Calculated properties

crystal & space group & case & method & remark & substitution energy [eV] \\
\hline
GeSi2 & P-3m1 & Ga substituting for Ge, 1 in 8 & GGA-PBE & - & 0.48 \\
FeSi-type RuSi & P213, #198 & gallium dopant on a silicon site (Ga_Si), site fraction 1/16 & LDA & doubtful: it includes the strain energy of another functional's geometry & 0.79 \\
ordered Sn0.5Ge0.25Si0.25O2 & P2, #3 & antimony dopant on a germanium site (Sb_Ge), site fraction 1/4 & r²SCAN+D3(BJ) & doubtful: it includes the strain energy of another functional's geometry & 2.75 \\
ordered Mg2Sn0.5Si0.5O4 & F-43m, #216 & cadmium dopant on a magnesium site (Cd_Mg), site fraction 1/8 & PBEsol+D3(BJ) & doubtful: it includes the strain energy of another functional's geometry & 4.20 \\